DFT results

[r²SCAN+rVV10] AgLuTe2 [P-421m]: static dielectric constant = 17.5
[r²SCAN+rVV10] FLi [P42/mnm]: static dielectric constant = 4.0; vs lab value: FLi (Fm-3m): static permittivity 9.04 (at lowest measured infrared frequency, infrared optical spectra)
[r2SCAN meta-GGA] Li2CaMgCl6 [C2/c]: static dielectric constant = 6.5
[r²SCAN+rVV10] SnP2S6 [C2]: static dielectric constant = 9.7
[r2SCAN meta-GGA] Na3O4V [Pmn21]: static dielectric constant = 5.0
[r2SCAN meta-GGA] ordered K0.75Na0.25F [R-3m]: static dielectric constant = 5.9
[r²SCAN+rVV10] PbCdCl4 [I41/a]: static dielectric constant = 19.2
[r²SCAN+rVV10] K2MoO2S2 [C2/c]: static dielectric constant = 6.2
[r2SCAN meta-GGA] Mg2N3Nb [P-1]: static dielectric constant = 59.5
[r²SCAN+rVV10] AsO3Sb [P21]: static dielectric constant = 19.2
[r²SCAN+D4] CdCN2 [R-3m]: static dielectric constant = 10.7
[r²SCAN+rVV10] Ca3NP [R-3c]: static dielectric constant = 27.8
[r2SCAN meta-GGA] F6LuTl [R-3]: static dielectric constant = 7.5
[r²SCAN+D4] BiPS2Se2 [P-1]: static dielectric constant = 21.7
[r²SCAN+rVV10] KBi(IO3)4 [Pnc2]: static dielectric constant = 16.0
[r²SCAN+rVV10] NbO2I [Ama2]: static dielectric constant = 14.1
[r2SCAN meta-GGA] double perovskite O6SmSr2Ta: static dielectric constant = 28.8; vs lab value: Sr(Sm0.5Ta0.5)O3 (alloy): static permittivity 27.7 (ceramic, at 8.5 GHz)
[r²SCAN+rVV10] SSn [P63mc]: static dielectric constant = 19.8; vs lab value: SSn (orthorhombic, distorted NaCl, Pnma): static permittivity 32
[r2SCAN meta-GGA] IK [P63/mmc]: static dielectric constant = 3.9; vs lab value: IK (cubic, Fm-3m): static permittivity 4.94 (at 2 MHz)
[r2SCAN meta-GGA] Cs3F6Ga [I4/m]: static dielectric constant = 8.0
[DFT (PBEsol)] kappa-Al2O3: static dielectric constant = 11.9; vs lab value: Al2O3 (α, R-3c): static permittivity 9.6 (298 K, 99% alumina ceramic)
[HSE06 hybrid DFT] RbVMoO6 [P1]: static dielectric constant = 22.9
[r2SCAN meta-GGA] O6Sr3W [R-3]: static dielectric constant = 27.8
[r²SCAN+rVV10] Cs2K8U5O20 [I4/mmm]: static dielectric constant = 11.3
[DFT (PBEsol)] C2LiN4Sc [C2/m]: static dielectric constant = 13.8
[r²SCAN+D4] AsO6Sc3 [P-3]: static dielectric constant = 13.7
[HSE06 hybrid DFT] Hg2WO2(TeO3)2 [C2/c]: static dielectric constant = 13.7
[r2SCAN meta-GGA] RbVTeO6 [C2]: static dielectric constant = 31.4
[r2SCAN meta-GGA] GaO6PSi [P1]: static dielectric constant = 5.1
[r2SCAN meta-GGA] N3Na [Cm]: static dielectric constant = 5.2; vs lab value: N3Na (R-3m): static permittivity 6.4
[r²SCAN+rVV10] Cs2Hf2KS10Sc3 [C2/m]: static dielectric constant = 14.1
[r2SCAN meta-GGA] RbSrBeF5 [P3m1]: static dielectric constant = 9.2